First-principles data

DFT-PBE gives Fe8PbSbAs2 (I4mm) (remark: doubtful: it includes the strain energy of another functional's geometry) a Fe4SbAs–Fe4PbAs mixing energy (P4mm endmembers as reference) of -2.441 meV/atom.